Computed values

When LaZn2Ga (space group P63/mmc, #194) is calculated with r2SCAN, the size of the Zn NMR quadrupolar coupling CQ is 4.58 MHz, the highest zero-field quadrupole resonance frequency of the Zn nuclei is 1.37 MHz, the principal component of the electric field gradient at the gallium site is -2.20 ×10²¹ V/m², the asymmetry parameter η of the Ga EFG tensor is 0.00, the size of the Ga NMR quadrupolar coupling CQ is 9.11 MHz and the highest zero-field quadrupole resonance frequency of the Ga nuclei is 4.56 MHz.
We ran r2SCAN+rVV10 on Sr2CaPd3Bi4 (space group P-4m2, #115) and found that its size of the Ca NMR quadrupolar coupling CQ is 0.215 MHz and its highest zero-field quadrupole resonance frequency of the Ca nuclei is 0.046 MHz.
We ran r2SCAN on Nb2Pd9Zn (space group P4/mmm, #123) and found that its volume-normalised absorption cross-section of a small spherical particle in water over 400–700 nm is 8.6 μm²/μm³ and its volume-normalised absorption cross-section of a small spherical particle in water over 700–1350 nm is 2.3 μm²/μm³.
When Ba2Ga2Al (space group C2/m, #12) is calculated with r2SCAN, the average QTAIM charge of Ba is 1.08 e, the average QTAIM charge of Ga is -1.13 e and the average QTAIM charge of Al is 0.09 e.
We ran r2SCAN shifted to the HSE06 gap on La10S19 (space group P42/n) and found that its calculated blueshift of the absorption onset from the bandgap is 1.16 eV, its photon energy hν at the 10 per micron onset of direct absorption is 2.74 eV, its direct contribution to the absorption coefficient at 589 nm is 0.057 per μm and its maximum theoretical PV efficiency for a 0.5-micrometer-thick absorber (direct absorption only) is 7.0 %.
When TaMn2Ga5 (space group I4/mmm, #139) is calculated with r2SCAN, the average interband dielectric loss factor ε″ over the 800–2500 nm band is 33.
When Na2Pt(BO3)2 (space group R-3, #148) is calculated with r2SCAN, the ΔE(VB1–VB2) is 0.06 eV.
When BiPd2O4 (space group I41/a, #88) is calculated with HSE06, the calculated E_gap is 0.00 eV.
When K2Ti(IO3)6 (space group R-3, #148) is calculated with r2SCAN, the effective mass of electrons in the (001) plane is 3.1 mₑ and the electron m* (∥ c) is 5.8 mₑ.
When Y3Rh2Au (space group P4/mmm, #123) is calculated with r2SCAN, the occupation n_4d per Y atom is 2.0, the occupied Y 4d band centre relative to EF is -2.52 eV, the occupation n_4d per Rh atom is 8.4, the occupied Rh 4d band centre relative to EF is -2.49 eV, the occupation n_5d per Au atom is 9.6 and the occupied Au 5d band centre relative to EF is -5.06 eV.
We ran r2SCAN+U on AgV2(PO4)(P2O7) (space group C2/c) and found that its occupation n_2p per O atom is 5.0 and its centroid of the occupied O 2p PDOS (E_VBM = 0) is -4.76 eV.
When RhIrPt6 (space group C2/m, #12) is calculated with r2SCAN, the magnitude of ms(Rh) with SOC is 0.73 μB, the magnitude of ms(Ir) with SOC is 0.33 μB and the total spin moment (SOC included) is 2.14 μB per formula unit.
We ran r2SCAN on chalcopyrite CdGeP2 and found that its bulk modulus K is 74 GPa.
When GdIrIn (space group P-62m) is calculated with r2SCAN, the G is 37.0 GPa, the Young's modulus of elasticity is 100 GPa, the Poisson's coefficient ν is 0.36, the calculated density is 11.9 g cm⁻³, the bulk modulus (K) is 116 GPa and the universal anisotropic index is 0.28.
We ran r2SCAN on YCuSnS3 (space group Ama2, #40) and found that its electron m* (∥ c) is 0.45 mₑ, its electron effective mass along the b axis is 1.3 mₑ and its electron mass parallel to the a-axis is 2.3 mₑ.
We ran r2SCAN shifted to the HSE06 gap on PdAu2F8 (space group P21/c, #14) and found that its photon energy hν at the 1 per micron onset of direct absorption is 3.39 eV, its calculated blueshift of the absorption onset from the bandgap is 0.04 eV, its photon energy hν at the 10 per micron onset of direct absorption is 3.58 eV, its direct contribution to the absorption coefficient at 589 nm is 0.00 per μm and its maximum theoretical PV efficiency for a 0.5-micrometer-thick absorber (direct absorption only) is 1.7 %.
We ran r2SCAN on Sr3Pt4Sn4 (space group I-43m, #217) and found that its imaginary part of the interband dielectric function at 3 eV is 8.1 and its imaginary part of the interband dielectric function at 5 eV is 5.2.
We ran r2SCAN on TiSn9O20 (space group C2/m) and found that its ΔE(VB1–VB2) is 0.40 eV.
We ran r2SCAN on Sr2Al3Ge4 (space group Cmce, #64) and found that its unscreened Drude plasma frequency ħω_p is 3.56 eV, its smallest eigenvalue of the unscreened plasma frequency tensor is 2.16 eV, its lowest-energy plasmon is 14.12 eV, its solar absorptance αs (opaque) is 39 %, its fraction of daylight transmitted by a 10-nm-thick film is 16 % and its width of the hyperbolic frequency range is 0.00 eV.
We ran r2SCAN on LaCo4Ge2 (space group P42/mnm, #136) and found that its La 5d partial density of states at the Fermi level per eV per La atom is 0.34, its La 4f partial density of states at the Fermi level per eV per La atom is 0.11, its Co 3d partial density of states at the Fermi level per eV per Co atom is 0.73, its Ge 4s partial density of states at the Fermi level per eV per Ge atom is 0.019 and its Ge 4p partial density of states at the Fermi level per eV per Ge atom is 0.31.
We ran r2SCAN on Ca3Ni8Cu (space group R3m, #160) and found that its principal component of the electric field gradient at the copper site is -0.45 ×10²¹ V/m², its asymmetry parameter η of the Cu EFG tensor is 0.00, its size of the Cu NMR quadrupolar coupling CQ is 2.38 MHz and its highest zero-field quadrupole resonance frequency of the Cu nuclei is 1.19 MHz.
We ran r2SCAN + spin-orbit coupling on RbLi2AcBr6 (space group R-3) and found that its spin-splitting energy ΔE (VB) is 0.00 meV, its valence-band linear Rashba/Dresselhaus spin-splitting coefficient is 0.00 eV Å, its spin splitting ΔCB is 0.00 meV and its conduction-band spin-splitting coefficient α is 0.00 eV Å.
When YMgCo2Ge2 (space group P-3m1, #164) is calculated with r2SCAN, the occupation n_4p per Ge atom is 3.4 and the occupied Ge 4p band centre relative to EF is -3.35 eV.
When Ag3In (space group I4/mmm, #139) is calculated with r2SCAN, the plasma energy ħω_p is 7.81 eV, the Fermi-surface rms average of vF is 12.4 ×10⁵ m/s, the ρ·λ is 10.4 ×10⁻¹⁶ Ω m², the minimum plasma energy ħω_p is 7.55 eV, the ħω_p (max) is 7.94 eV and the ρ × λ (best axis) is 10.2 ×10⁻¹⁶ Ω m².